According to GGA-PBEsol, GaP (gallium phosphide) (-2% (110) biaxial strain) has a density of 4.286 g/cm³, a mean distance to the nearest neighbour of 2.322 Å, a shortest distance from Ga to its first shell of neighbours of 2.322 Å, a longest distance from Ga to its first shell of neighbours of 2.342 Å and a strain normal to the (110) plane of 1.198 %. Measurements on unstrained GaP (F-43m) find a density of 4.13 g/cm³ (theoretical density). At the GGA-PBE level, CdCu₂O₃ (I-4m2, tetragonal) shows a formation energy of -0.59 eV/atom. At the GGA-PBE level, anti-NiAs-type niobium nitride (starting from the P63/mmc structure) shows a lattice constant a of 2.983 Å, a lattice constant c of 5.570 Å, a density of 8.272 g/cm³, a mean distance to the nearest neighbour of 2.215 Å and a shortest distance from Nb to another atom of 2.215 Å. Experiment gives it a = 2.967, c = 5.538 Å (B8_1). Experiment gives NbN (δ, cubic, B1 (rock-salt), Fm-3m) a density of 8.47 g/cm³ (calculated from X-ray lattice constants). At the LDA level, MnTi2SnO6 (R3) (+2% biaxial strain in the (0001) plane, other dimensions held) shows a largest spin moment on one atom of 4.717 μB. According to GGA-PBE, CuPt-ordered GaP₀.₅As₀.₅ (R3m, rhombohedral) has a density of 4.579 g/cm³, a mean distance to the nearest neighbour of 2.411 Å, a lattice constant a of 3.977 Å, a lattice constant c of 19.49 Å and a mean distance from the Ga site to its 4 nearest neighbours of 2.436 Å. At the SevenNet-l3i5 (machine-learned potential) level, HfNbTi₂O₈ (Cm, monoclinic) (+0.75% (001) biaxial strain) shows a volume of 13.6 Å³/atom. According to GGA-PBE, NaCl-type tungsten mononitride has a density of states within about 0.2 eV of the Fermi level of 0.651 states/eV per atom, a mean Fermi velocity of 8.302 10⁵ m/s and an energy relative to the wurtzite structure of 399.2 meV/atom. According to GGA-PBEsol, SnTa₂CGe₂ (I-4m2, tetragonal) has a density of 8.291 g/cm³, a mean distance to the nearest neighbour of 2.342 Å, a lattice constant a of 3.835 Å, a lattice constant c of 17.38 Å and a mean distance from the Ta site to its 2 nearest neighbours of 2.046 Å. At the MACE-MPA-0 (machine-learned potential) level, HgBi₂ (Fmmm, orthorhombic) shows a highest zone-centre vibration of the computed cell of 90.86 cm⁻¹. At the GGA-PBE level, GaAs (F-43m) (on the lattice of GaP) (remark: doubtful) shows a mean electronic relative permittivity of 12.21 and a long-wavelength refractive index (mean over directions) of 3.494. Measurements on unstrained GaAs (F-43m) find an electronic permittivity of 10.88 (300 K). Measurements on unstrained GaAs (cubic -43m, F-43m) find a refractive index of 3.6. According to r²SCAN, ZrGeSi₂O₈ (C2/m, monoclinic) ((001)-plane biaxial strain: +2.4%, cell clamped out of plane) has a hole mass (harmonic mean over directions) of 1.568 m_e, an energy relative to the unstrained cell of 19.69 meV/atom and a mean in-plane stress, positive in tension of 13.89 GPa. According to BLYP, Ba₂ZrTiO₆ (Fm-3m, cubic) has a formation energy of -3.31 eV/atom.